When MoSi2 in I4/mmm (C11b structure, in compression along [110], other stresses relaxed) is calculated with DFT-r2SCAN, the Si–Si distance for the most elongated neighbor pair under 0% compressive strain is 2.575 Å, the Si–Si distance for the most elongated neighbor pair under 0.8% compressive strain is 2.579 Å, the Si–Si distance for the most elongated neighbor pair under 2% compressive strain is 2.587 Å, the Si–Si distance for the most elongated neighbor pair under 4% compressive strain is 2.602 Å, the Si–Si distance for the most elongated neighbor pair under 6% compressive strain is 2.620 Å and the Si–Si distance for the most elongated neighbor pair under 8% compressive strain is 2.644 Å.

When WSi2 in I4/mmm (C11b structure, in hydrostatic tension) is calculated with DFT-r2SCAN (remark: past the first instability in r2SCAN), the length of the most stretched Si–Si bond at 10% mean linear strain is 2.963 Å, the length of the most stretched Si–Si bond at 12% mean linear strain is 3.054 Å and the length of the most stretched Si–Si bond at 14% mean linear strain is 3.194 Å.

We ran DFT-r2SCAN on CoSi2 in Fm-3m (fluorite-type structure, under a constant hydrostatic pressure of 4 GPa, in tension along [100], other stresses relaxed, stress and strain counted from the hydrostatic state) (remark: run without spin, though a magnetic state lies lower at the highest stress; past the first instability in r2SCAN) and found that its interatomic distance for the most elongated Si–Si neighbor pair under 30% tensile strain is 3.431 Å, its interatomic distance for the most elongated Si–Si neighbor pair under 32.5% tensile strain is 3.497 Å, its interatomic distance for the most elongated Si–Si neighbor pair under 35% tensile strain is 3.563 Å, its interatomic distance for the most elongated Si–Si neighbor pair under 37.5% tensile strain is 3.629 Å, its interatomic distance for the most elongated Si–Si neighbor pair under 40% tensile strain is 3.695 Å and its interatomic distance for the most elongated Si–Si neighbor pair under 42.5% tensile strain is 3.761 Å.

We ran DFT-r2SCAN on an ordered alloy with Ti on 1 of 16 Si sites in Si in Fd-3m (neutral Si15Ti cell of symmetry F-43m, in shear on (111) along [11-2], other stresses relaxed) (remark: the structure may change to another form before the highest stress) and found that its bond length d of the most stretched Si–Si pair at a shear strain of 28% is 2.520 Å.